Compound, Symmetry, Case, Functional, Remark, Top optical phonon [cm-1]
SnSi2Ge3, Imm2, -2.4% (001) biaxial strain, PBEsol, without LO-TO splitting, 411